First-principles data

hybrid DFT (HSE06) predicts that a complex of copper incorporated on the zinc sublattice and aluminum incorporated on the zinc sublattice in ZnO (charge +1, spin 1/2, about Cs symmetry, nucleus: Zn with 4 O at 1.97 to 1.99 Å, 3.18 Å from the atom with the most spin, mean of 2 alike) has a ⁶⁷Zn quadrupolar coupling constant CQ of -3.02 MHz, a nuclear quadrupole coupling asymmetry η of 0.59, a local spin population from Voronoi analysis of 0.000 electrons and a d-projected spin magnetization within the atom's PAW sphere of 0.001 electrons.